{"compound": "a-Ga-Zn-O (cation ratio Ga:Zn = 5:1)", "system": "Ga atom (bonded to 4 O at 1.82 to 1.88 Å), sample 7, generated by quenching, no defect introduced", "method": "r2SCAN meta-GGA", "remark": "such values missed their lab check; a learned potential made the glass", "C_Q(⁷¹Ga) [MHz]": 14.7, "electric field gradient asymmetry parameter": 0.78}
{"compound": "amorphous In-Ga-Zn oxide (In:Ga:Zn = 1:4:1)", "system": "Ga atom (bonded to 5 O; 2.49 Å from the defect) at interstitial H (charge -1; as a hydroxyl; nearest metals Ga at 2.4 Å, Ga at 2.5 Å, Ga at 2.6 Å, Ga at 3.0 Å and In at 3.1 Å)", "method": "r2SCAN meta-GGA", "remark": "such values missed their lab check; a learned potential made the glass; metals trap two of the electrons, and in HSE06 such forms are almost never as stable as charge +1", "C_Q(⁷¹Ga) [MHz]": 14.4, "electric field gradient asymmetry parameter": 0.70}
{"compound": "amorphous Ga2O3", "system": "Ga atom (bonded to 4 O at 1.81 to 1.88 Å), defect-free, quenched sample 7", "method": "HSE06 on r²SCAN geometries", "remark": "such values missed their lab check; a learned potential made the glass", "C_Q(⁷¹Ga) [MHz]": -21.8}
{"compound": "amorphous In-Ga-Zn oxide (In:Ga:Zn = 3:2:1)", "system": "Ga atom (bonded to 4 O at 1.79 to 1.91 Å), defect-free, quenched sample 7", "method": "r2SCAN meta-GGA", "remark": "such values missed their lab check; a learned potential made the glass; the sign means little, as η is near 1", "C_Q(⁷¹Ga) [MHz]": 22.7, "electric field gradient asymmetry parameter": 1}
{"compound": "a-InGaZnO4 (cooling rate 3 K/ps)", "system": "Ga atom (with a share of the trapped electrons; neighbours O at 1.85, 1.90 and 1.90 Å; nearest metal Zn at 2.71 Å; 1.59 Å from the defect) at an O vacancy (charge 0; the missing O was bonded to 1 In, 1 Ga and 1 Zn; nearest metals Ga at 1.6 Å, Zn at 1.6 Å, In at 1.9 Å, Ga at 3.5 Å and Ga at 3.6 Å)", "method": "HSE06 on r²SCAN geometries", "remark": "such values missed their lab check; a learned potential made the glass", "C_Q(⁷¹Ga) [MHz]": -9.2, "electric field gradient asymmetry parameter": 0.52}
{"compound": "a-Ga-Zn-O (cation ratio Ga:Zn = 1:1)", "system": "Ga atom (bonded to 4 O; 2.81 Å from the defect) at an O vacancy (charge 0; the missing O was bonded to 2 Ga and 1 Zn; nearest metals Ga at 1.6 Å, Zn at 1.7 Å, Ga at 2.8 Å, Zn at 3.0 Å and Ga at 3.2 Å)", "method": "HSE06 on r²SCAN geometries", "remark": "such values missed their lab check; a learned potential made the glass; the sign means little, as η is near 1", "C_Q(⁷¹Ga) [MHz]": 27.7}
{"compound": "a-In-Ga-O (cation ratio In:Ga = 1:5)", "system": "Ga atom (bonded to 4 O; 3.56 Å from the defect) at interstitial H (charge -1; as H on metal; nearest metals Ga at 1.9 Å, In at 1.9 Å, Ga at 3.0 Å, Ga at 3.2 Å and Ga at 3.5 Å)", "method": "LAK on r²SCAN geometries", "remark": "such values missed their lab check; a learned potential made the glass; usually not the lowest form at this charge", "C_Q(⁷¹Ga) [MHz]": 20.6}
{"compound": "amorphous In-Ga oxide (In:Ga = 1:2)", "system": "Ga atom (bonded to 5 O at 1.86 to 2.12 Å), defect-free, quenched sample 4", "method": "r2SCAN meta-GGA", "remark": "such values missed their lab check; a learned potential made the glass", "C_Q(⁷¹Ga) [MHz]": -24.1, "electric field gradient asymmetry parameter": 0.35}